Simulation summary

With binary-encounter-Bethe (BEB) theory on Hartree-Fock orbitals with an ωB97M-V threshold, we obtain for gaseous BH2(NH3) (name: amminedihydridoboron) (remark: not checked against measurements) a Maxwellian electron-impact ionization rate coefficient at Te = 2 eV of 1.3e-15 m³/s, a Maxwellian electron-impact ionization rate coefficient at Te = 3 eV of 5.1e-15 m³/s, a Maxwellian electron-impact ionization rate coefficient at Te = 5 eV of 1.8e-14 m³/s and a Maxwellian electron-impact ionization rate coefficient at Te = 10 eV of 6.3e-14 m³/s.

With DFT (PBEsol), we obtain for L12 LaTl3 [Pm-3m] (r2SCAN structure) an average carrier speed at the Fermi level of 7.99 ×10⁵ m/s.